Calculated properties

Formula  Symmetry  System  Functional  Remark  Result
Sc3AlO6  C2/m  Zr substituting for Sc (5-fold site), 1 in 12  DFT-PBEsol  -  net magnetic moment of the simulation cell (spin only) 1 μ_B; largest local spin magnetic moment μ_spin 0.224 μ_B
AlBNP  No. 160  neutral phosphorus monovacancy, supercell of 64 atoms  rVV10  doubtful: the moment doesn't fit the electron count, so bands are partly filled on this k-mesh  net magnetic moment of the simulation cell (spin only) 0.717 μ_B; largest local spin magnetic moment μ_spin 0.075 μ_B
Pd6NiCu  No. 123  neutral nickel-on-copper antisite defect, supercell of 32 atoms  DFT-PBEsol  doubtful  net magnetic moment of the simulation cell (spin only) 7.058 μ_B
Al3P2As  P-4m2  Pb substituting for Al (site 4 of 4), 1 in 24  optB88-vdW  doubtful  net magnetic moment of the simulation cell (spin only) 0.000 μ_B; largest local spin magnetic moment μ_spin 0.000 μ_B
ordered InTe0.5Se0.5  No. 8  arsenic substituting for selenium, 1-in-9 replacement  r2SCAN0  doubtful  net magnetic moment of the simulation cell (spin only) 1 μ_B
GeS2  No. 137  indium substituting for germanium, 1-in-18 replacement  B3LYP  doubtful  net magnetic moment of the simulation cell (spin only) 1 μ_B
fluorite CaF2  -  gadolinium substituting for calcium, 1-in-8 replacement  DFT-PBEsol  doubtful  net magnetic moment of the simulation cell (spin only) 6.815 μ_B; largest local spin magnetic moment μ_spin 6.372 μ_B
CsFeF4  No. 57  cobalt substituting for iron, doped with 12.5% cobalt  DFT (r2SCAN)  not the ground state  net magnetic moment of the simulation cell (spin only) 39 μ_B; largest local spin magnetic moment μ_spin 4.153 μ_B
In2NP  No. 25  neutral indium monovacancy (next to 4 P), supercell of 24 atoms  DFT-PBEsol  doubtful  net magnetic moment of the simulation cell (spin only) 0.170 μ_B; largest local spin magnetic moment μ_spin 0.022 μ_B
ordered In0.625Ga0.375Te0.25Se0.75  No. 1  bismuth substituting for selenium (site 3 of 6), 1-in-12 replacement  HSE06+D3(BJ)  doubtful  net magnetic moment of the simulation cell (spin only) 0.500 μ_B; largest local spin magnetic moment μ_spin 0.152 μ_B
ordered AlAs0.2Sb0.8  No. 44  neutral antimony monovacancy (site 1 of 2), supercell of 50 atoms  DFT (r2SCAN)  -  net magnetic moment of the simulation cell (spin only) 1 μ_B; largest local spin magnetic moment μ_spin 0.164 μ_B
wurtzite InAs  No. 186  tantalum substituting for indium, doped with 12.5% tantalum  DFT-PBEsol  doubtful  net magnetic moment of the simulation cell (spin only) 0.139 μ_B; largest local spin magnetic moment μ_spin 0.055 μ_B
Ba5SSe4  Immm  P substituting for Se (site 2 of 2), 1 in 20  r2SCAN+D3(BJ)  -  net magnetic moment of the simulation cell (spin only) 1 μ_B; largest local spin magnetic moment μ_spin 0.705 μ_B
La2Sn2O7  Fd-3m  C substituting for O (next to 2 Sn), 1 in 28  DFT (r2SCAN)  -  net magnetic moment of the simulation cell (spin only) 2 μ_B
AgNCO  No. 11  manganese substituting for silver, 1-in-8 replacement  rVV10  -  net magnetic moment of the simulation cell (spin only) 4 μ_B; largest local spin magnetic moment μ_spin 3.431 μ_B
ordered W0.5Mo0.5S1.5Te0.5  No. 160  bismuth substituting for tellurium, 1-in-4 replacement  DFT (LDA)  doubtful: the moment doesn't fit the electron count, so bands are partly filled on this k-mesh  net magnetic moment of the simulation cell (spin only) 0.580 μ_B; largest local spin magnetic moment μ_spin 0.082 μ_B